Simulation summary

| compound | symmetry | system | functional | result |
|---|---|---|---|---|
| BaLa2Te4 | Pnma | - | the study of doping limits (r2SCAN, against HSE06's band edges) | n-type doping limit below the conduction-band bottom -0.59 eV; p-type doping limit above the valence-band top 0.31 eV |
| PdTe5 | P2/m | (0 0 1) surface plane | r²SCAN | work function 4.59 eV |